First-principles data

When Rb2TiI4Br2 (space group No. 12) is calculated with r2SCAN+rVV10, the Rb 4p PDOS per atom integrated over occupied states is 6.0, the occupied Rb 4p band center relative to the valence band maximum is -10.18 eV, the Ti 3d PDOS per atom integrated over occupied states is 2.6, the occupied Ti 3d band center relative to the valence band maximum is -2.48 eV, the I 5p PDOS per atom integrated over occupied states is 5.4 and the occupied I 5p band center relative to the valence band maximum is -1.46 eV.